DFT results

Task: estimate the HSE06 on r2SCAN+rVV10 geometries result for vacancy-compensated Cr-doped HfO2 (monoclinic, P21/c) with 12.5% Cr on cation sites and 3.12% vacancies on O sites (stress-free, one quasi-random Hf28Cr4O62 cell) (remark: not checked against measurements).
Answer: HOMO energy relative to the polar Pca2_1 phase, anion-aligned -0.13 eV and ΔE_CBM vs polar Pca21 phase (anion alignment) -0.62 eV

Task: estimate the HSE06 on r2SCAN+rVV10 geometries result for Hf0.25Zr0.75O2 + 6.25 at.% Si (cation basis), orthorhombic Pbca, antipolar (stress-free, one quasi-random Zr23Hf7Si2O64 cell) (remark: not checked against measurements; a more distorted form of the stress-free polar phase is lower).
Answer: HOMO energy relative to the polar Pca2_1 phase, anion-aligned 0.12 eV and ΔE_CBM vs polar Pca21 phase (anion alignment) -0.26 eV